DFT results

- hexagonal BPt2 [P63/mmc], +1.5% biaxial strain in the (0001) plane: r2SCAN out-of-plane strain normal to (0001) -1.282 %